Crystal & Case & Theory & Remark & Result \\
\hline
metathesis reaction SnH$_{3}$Cl + BH$_{3}$ → SnH$_{4}$ + BH$_{2}$Cl in the gas phase & - & ωB97M-V//ωB97X-D3(BJ) & - & Eckart tunneling correction factor for the highest transition state at 100 °C 1; Eckart tunneling correction factor for the highest transition state at 200 °C 1; Eckart tunneling correction factor for the highest transition state at 300 °C 1; Eckart tunneling correction factor for the highest transition state at 400 °C 1 \\
product complex of the gas-phase protolysis NiCp2 + PH3 → Ni(PH2)Cp + CpH & multiplicity = 3 & PBE0-D3(BJ)//ωB97X-D3(BJ) & not checked against measurements & H$_{rel}$ (298 K, separated reactants as zero) 69.9 kJ mol⁻¹ \\